Task: estimate the GGA-PBEsol result for GaAlN2 in P3m1, trigonal (under biaxial strain of +1% in the (11-20) plane).
Answer: mean electron mass 0.23 electron masses

Task: estimate the mBJ+SOC result for zinc-blende GaAs in F-43m (+0.75% shear strain between [110] and [001]).
Answer: mean electron mass 0.08 electron masses
As measured, unstrained GaAs (zincblende, F-43m) has an electron mass of 0.068 m_e (300 K).

Task: estimate the GGA-PBE result for rock-salt MgSe in Fm-3m (-1.5% uniaxial strain along [110]) (remark: doubtful).
Answer: mean electron mass 0.29 electron masses

Task: estimate the GGA-PBEsol result for zinc-blende BeS in F-43m, cubic (pressure: 9 GPa).
Answer: mean electron mass 0.34 electron masses

Q: What does r²SCAN give for TiSiC2 in P-4m2, tetragonal?
A: The mean electron mass is 0.51 electron masses.

Task: estimate the TPSS result for wurtzite CuCl in P63mc.
Answer: mean electron mass 0.25 electron masses
Measurements on CuCl (F-43m) find an electron mass of 0.41 m_e.

Task: estimate the GGA-PBE result for rock-salt NaBr in Fm-3m, cubic (pressure: 6 GPa).
Answer: mean electron mass 0.30 electron masses

Q: What does GGA-PBE give for InAlN2 in P3m1, trigonal?
A: The mean electron mass is 0.16 electron masses.